Calculated properties

[r2SCAN] Li3LuF6 (Pmn21): volume = 10.1 Å³ per atom